First-principles data

[HSE06 + transition-state theory with a kT/h prefactor] SiO2 on fully strained Si0.5Ge0.5(001) (a∥ = a_Si), Si dangling bond (backed by two Si and one Ge, a centre of the Pb family) near the interface, 0.9 Å into the Si0.5Ge0.5 from interface 1, total charge 0, reaction: Si-H + HF → Si-F + H2 (remark: one path at one site in one model; not checked against measurements): log10 of the zero-point-corrected forward rate per second (at 125 °C) = -5.7, log10 of the zero-point-corrected forward rate per second (at 400 °C) = 2.1
[HISS + transition-state theory with a kT/h prefactor] Si3≡Si• dangling bond near the HfSiO4/Si(001) interface, 0.5 Å into the Si from interface 2, the lower (001) face of Si against HfSiO4, total charge 0, reaction: Si-H + HF → Si-F + H2 (remark: one path at one site in one model; not checked against measurements): log10 of the zero-point-corrected forward rate per second (at 125 °C) = -6.3, log10 of the zero-point-corrected forward rate per second (at 400 °C) = 1.8, log10 of the zero-point-corrected reverse rate per second (at 125 °C) = -13.7, log10 of the zero-point-corrected reverse rate per second (at 400 °C) = -2.6
[HSE06 + transition-state theory with a kT/h prefactor] SiO2 on fully strained Si0.75Ge0.25(001) (a∥ = a_Si), Si dangling bond (backed by two Si and one Ge, a centre of the Pb family) near the interface, 0.9 Å into the Si0.75Ge0.25 from interface 1, total charge 0, reaction: Si• + H2S → Si-SH + H (remark: one path at one site in one model; the bonds that change differ from those named; the released atom ends up bonded, not free; an end point may not be fully relaxed; not checked against measurements): log10 of the zero-point-corrected forward rate per second (at 125 °C) = 8.8, log10 of the zero-point-corrected forward rate per second (at 400 °C) = 10.7, log10 of the zero-point-corrected reverse rate per second (at 125 °C) = 3.2, log10 of the zero-point-corrected reverse rate per second (at 400 °C) = 7.4
[HSE06 + transition-state theory with a kT/h prefactor] regular Si-O bond near the SiO2/Si(001) interface, 0.5 Å into the Si from interface 1, total charge 0, reaction: Si-O + H2 → Si-H + H-O (remark: one path at one site in one model; not checked against measurements): log10 of the zero-point-corrected forward rate per second (at 125 °C) = -13.2, log10 of the zero-point-corrected forward rate per second (at 400 °C) = -2.3, log10 of the zero-point-corrected reverse rate per second (at 125 °C) = 0.9, log10 of the zero-point-corrected reverse rate per second (at 400 °C) = 6.1